Simulation summary

Within rev-vdW-DF2, the bond-breaking step that turns adsorbed RuF2 into adsorbed RuF plus fluorine adatom on Al/Ru-terminated RuAl(110) is found to have a Ru-F bond length in the transition state (breaking bond) of 2.77 Å, a transition-state imaginary-mode wavenumber with immobile slab atoms, sign dropped of 182 cm-1, a Bader charge on the adsorbate in the transition state (net) of -1.56 e and a ZPE difference between transition state and initial state of -0.04 eV.
the elementary step RuOF4* + Al* ⟶ RuOF3* + AlF* on Al-precovered Ru(0001) at 13.8 Al per nm² (cell cross-section 1.02 nm^2) was studied in rev-vdW-DF2 (remark: the barrier may be too high, as the path starts above the reactants' lowest state; the barrier may be too low, as DFT didn't follow the whole path), where its Ru-F bond length in the transition state (breaking bond) equals 1.90 Å, its r(F···Al) of the newly forming bond in the transition structure equals 4.96 Å, its transition-state imaginary-mode wavenumber with immobile slab atoms, sign dropped equals 40 cm-1, its Bader charge on the adsorbate in the transition state (net) equals -3.59 e and its ZPE difference between transition state and initial state equals -0.04 eV.